Simulation summary

splitting of the Si(OH)-Si bond by HF2⁻ beneath the dimer of a water-solvated nine-atom Si(100) cage with dangling bonds saturated by hydrogen, extra explicit waters: 3, etchant: 1 M, mechanism: associative by PBE0-D3(BJ)/SMD//B3LYP-D4 (remark: this method missed its lab check) -> ΔG_PC relative to isolated reactants (T = 25 °C) -47.1 kJ/mol
gaseous AcOtBu, name: tert-butyl acetate by ωB97X-D3(BJ) -> C–H bond length 1.100 Å, shortest C–C bond length 1.511 Å, bond length r_max(C–C) 1.528 Å, shortest C–O bond length 1.208 Å, length of the longest C–O bond 1.466 Å
gas-phase reaction HfI4 + B(OH)(OSiH3)2 → Hf(OB(OSiH3)2)I3 + HI, second reactant: a molecular model of boron's hydroxyl; surface modeled: silica by ωB97M-V//ωB97X-D3(BJ) (remark: another of the model's groups binds in the highest saddle, which may lie too low) -> Eckart tunneling coefficient of the highest-lying transition state at 100 °C 1.1, Eckart tunneling coefficient of the highest-lying transition state at 200 °C 1.1, Eckart tunneling coefficient of the highest-lying transition state at 300 °C 1, Eckart tunneling coefficient of the highest-lying transition state at 400 °C 1
clean Al0.5Ga0.5As (110), reaction PH3(g) → PH2* + H* (dissociative adsorption; PH2 goes to the Ga atom and H to the As atom) at two bonded surface atoms (bare Ga and bare As), 1.36 nm² supercell by transition-state theory on HSE06-D3(BJ)//r2SCAN+rVV10 (remark: r2SCAN+rVV10 missed its lab check on barriers; one random arrangement of the alloy) -> log₁₀ of the rate of crossing the barrier from the gas, per free site, in s⁻¹, at p = 1 Torr and T = 400 °C -1.2, log₁₀ of the rate of crossing the barrier from the gas, per free site, in s⁻¹, at p = 1 Torr and T = 550 °C -0.5, log₁₀ of the rate of crossing the barrier from the gas, per free site, in s⁻¹, at p = 1 Torr and T = 700 °C 0.0, log10 of the surface reaction rate constant in s⁻¹, starting from the adsorbed state, at 400 °C 2.2, log10 of the surface reaction rate constant in s⁻¹, starting from the adsorbed state, at 550 °C 4.1, log10 of the surface reaction rate constant in s⁻¹, starting from the adsorbed state, at 700 °C 5.4
Sc2Pd (space group Fd-3m), r2SCAN structure by HSE06 (remark: it has a gap, or nearly one, in some functional, so may be no metal) -> ρ₀ × λ, isotropic constant electron mean free path 29.2 ×10⁻¹⁶ Ω m²
In at the [1-210](10-12) STGB in hcp Ru (tilt axis [1-210], boundary plane (10-12)), 1 solute atom per 0.69 nm² by RPBE (remark: only its sign in r2SCAN was checked against measurements) -> Rice-Wang change in work of separation per solute atom, solute at its most stable site on either fracture surface (negative if embrittling) -2.08 eV
bare TiN(100), reaction InCp → In* + C5H5* (InCp = (cyclopentadienyl)indium), 1.16 nm² cell by rev-vdW-DF2//r2SCAN+rVV10 (remark: r2SCAN+rVV10 missed its lab check on barriers; a lower path may exist) -> E_TS − E(separated reactants) -0.22 eV
gaseous BClBr, name: bromochloroboron by binary-encounter-Bethe (BEB) theory on Hartree-Fock orbitals with an ωB97M-V threshold (remark: not checked against measurements) -> electron-impact total ionization cross section (TICS) at 70 eV 8.70 Å², electron-impact total ionization cross section (TICS) at 100 eV 8.25 Å², electron-impact total ionization cross section (TICS) at 200 eV 6.27 Å², electron-impact total ionization cross section (TICS) at 500 eV 3.55 Å², electron-impact total ionization cross section (TICS) at 1000 eV 2.12 Å²